Formula & Space group & Theory & Remark & Result & measured \\
\hline
MnCoSb4 & P2/m & PET-OMat-S (machine-learned potential) & without LO-TO splitting & highest-frequency Γ mode without LO–TO splitting 278 cm^-1 & - \\
ordered Hf0.5Ti0.5O2 & P4/nbm & HSE & - & computed energy gap 4.66 eV & Hf0.5Ti0.5O2 (orthorhombic, Pbcn): optical gap = 3.42 eV (film, annealed, indirect allowed transition, XPS Hf:Ti 0.38:0.62, optical absorption) \\